Simulation summary

Task: estimate the DFT-r2SCAN result for KNa2CuO2 [I4mm, No. 107].
Answer: average Bader charge of K 0.77 e, average Bader charge of Na 0.85 e, average Bader charge of Cu 0.32 e and average Bader charge of O -1.39 e